Computed values

compound	space group	functional	remark	result
La4NAsSb2	P2/m	PET-OMAD-S (machine-learned potential)	-	Voigt–Reuss–Hill shear modulus 20.61 GPa; Young's modulus E in the Hill approximation 55.69 GPa; Poisson's ratio (Hill) 0.351; longitudinal sound velocity vl (polycrystalline) 3.718 km s⁻¹; S-wave velocity of the polycrystalline material 1.782 km s⁻¹; Debye temperature from elastic constants 195.5 K
tetragonal CuHg₂GaS₄	I4̄	PET-OMAD-S (machine-learned potential)	-	Voigt–Reuss–Hill shear modulus 21.91 GPa; Young's modulus E in the Hill approximation 59.48 GPa; second-order elastic constant C11 87.40 GPa; second-order elastic constant C12 62.17 GPa; second-order elastic constant C13 60.80 GPa; second-order elastic constant C33 82.49 GPa
monoclinic Hf₂TiO₆	C2/m	GGA-PBEsol	-	Voigt–Reuss–Hill shear modulus 58.48 GPa; Young's modulus E in the Hill approximation 154.9 GPa; maximum phonon frequency at Γ (simulation cell) 780.1 cm⁻¹; mixing energy relative to HfO₂ and TiO₂ in the C2/m structure 10.54 meV/atom; Poisson's ratio (Hill) 0.325; longitudinal sound velocity vl (polycrystalline) 5.723 km s⁻¹
cubic MnCo₂Pb	Fm3̄m	HSE06 hybrid DFT	doubtful	Voigt–Reuss–Hill shear modulus 40.33 GPa; Young's modulus E in the Hill approximation 99.97 GPa; second-order elastic constant C11 94.37 GPa; second-order elastic constant C12 48.76 GPa; second-order elastic constant C44 59.05 GPa; Poisson's ratio (Hill) 0.239
half-Heusler TaIrSn	-	PET-OMat-S (machine-learned potential)	-	Voigt–Reuss–Hill shear modulus 68.60 GPa; Young's modulus E in the Hill approximation 183.5 GPa; second-order elastic constant C11 280.0 GPa; second-order elastic constant C12 141.8 GPa; second-order elastic constant C44 68.28 GPa; Poisson's ratio (Hill) 0.337
triclinic Na₂YAgI₅Br	P1	MACE-MPA-0 (machine-learned potential)	-	Voigt–Reuss–Hill shear modulus 3.11 GPa; Young's modulus E in the Hill approximation 8.35 GPa; maximum phonon frequency at Γ (simulation cell) 180.8 cm⁻¹; Poisson's ratio (Hill) 0.342; longitudinal sound velocity vl (polycrystalline) 1.802 km s⁻¹; S-wave velocity of the polycrystalline material 0.884 km s⁻¹
rhombohedral Sr₃Zn₃BiAs₂H₃	R3	PET-OMAD-S (machine-learned potential)	-	Voigt–Reuss–Hill shear modulus 31.34 GPa; Young's modulus E in the Hill approximation 77.22 GPa; maximum phonon frequency at Γ (simulation cell) 1212 cm⁻¹; mixing energy relative to SrZnBiH and SrZnAsH in the P3m1 structure 9.984 meV/atom; Poisson's ratio (Hill) 0.232; longitudinal sound velocity vl (polycrystalline) 3.901 km s⁻¹
orthorhombic NbAu₅	Cmmm	MACE-MPA-0 (machine-learned potential)	doubtful: it relaxed to a cell whose proportions differ from the given one's by over 8%	Voigt–Reuss–Hill shear modulus 29.14 GPa; Young's modulus E in the Hill approximation 81.90 GPa; Poisson's ratio (Hill) 0.405; longitudinal sound velocity vl (polycrystalline) 3.330 km s⁻¹; S-wave velocity of the polycrystalline material 1.330 km s⁻¹; Debye temperature from elastic constants 170.8 K